CuAg$_{3}$I$_{4}$ (No. 121), neutral Cu monovacancy, 32-atom supercell, elemental reference states by LDA => energy of formation -0.38 eV
SrMgInAl2 (Imm2), neutral Mg-on-Al antisite (8-fold site), 25-atom cell, from the pure elements by SevenNet-l3i5 (machine-learned potential) => energy of formation 0.20 eV
Hf$_{2}$Ge(101) surface (No. 140), 10.2 Å thick by MS-B86bl => DOS within ~0.2 eV of E$_{F}$ 0.630 states/eV per atom
Ni$_{5}$Co$_{3}$ (No. 65) by MEAM (force field) => mean atomic volume 11.0 Å^3/atom